Calculated properties

When ScZrZnAl (P4mm) is calculated with r²SCAN, the ε2 at 0.5 eV excluding the intraband (Drude) term is 40, the ε2 at 0.75 eV excluding the intraband (Drude) term is 30, the ε2 at 1 eV excluding the intraband (Drude) term is 24, the ε2 at 1.25 eV excluding the intraband (Drude) term is 30, the ε2 at 1.5 eV excluding the intraband (Drude) term is 30 and the ε2 at 2 eV excluding the intraband (Drude) term is 27.
We ran r²SCAN on Pd6PtBi2 (C2/m) and found that its ε2 at 3 eV excluding the intraband (Drude) term is 13 and its ε2 at 5 eV excluding the intraband (Drude) term is 7.1.
We ran r²SCAN on RhPdZnAl (P4mm) and found that its ε2 at 3 eV excluding the intraband (Drude) term is 9.2 and its ε2 at 5 eV excluding the intraband (Drude) term is 6.2.
When La2ScZn3Ga4 (P-4m2) is calculated with r²SCAN, the ε2 at 0.5 eV excluding the intraband (Drude) term is 63, the ε2 at 0.75 eV excluding the intraband (Drude) term is 45, the ε2 at 1 eV excluding the intraband (Drude) term is 37, the ε2 at 1.25 eV excluding the intraband (Drude) term is 33, the ε2 at 1.5 eV excluding the intraband (Drude) term is 30 and the ε2 at 2 eV excluding the intraband (Drude) term is 25.